Computed values

α-cristobalite SiO2(101) with 4.9 single silanols per nm², reaction O-H* + BCl3 + pyridine → O-BCl2* + pyridine·HCl (first ligand exchange), 1.63 nm² cell; HSE06-D3(BJ)//r²SCAN+rVV10; calculated thin-slab band gap including surface states before the reaction 7.75 eV; energy of the slab's highest occupied state with respect to vacuum prior to reaction -9.20 eV; vacuum-aligned lowest empty level of the slab before the surface reaction -1.44 eV; calculated HOMO–LUMO gap of the thin slab after reaction (including surface states, any gaseous by-product removed) 7.44 eV; slab HOMO energy vs. vacuum after reaction (any gas-phase product removed) -9.00 eV; vacuum-referenced LUMO level of the slab after the step and desorption of any gaseous product -1.56 eV